DFT results

Within rev-vdW-DF2, Ir(acac)(CO) adsorbed on Ir(211) (acac: acetylacetonate) (remark: this method missed its lab check) is found to have a formation energy (against Ir(s), CH4(g), H2O(g) and H2(g)) of 4.51 eV.
Within optB88-vdW//rev-vdW-DF2, CHCHCHCHCHC adsorbed on Ni(111) (remark: the same calculation in rev-vdW-DF2 missed its lab check) is found to have a formation energy (against CH4(g) and H2(g)) of 6.12 eV.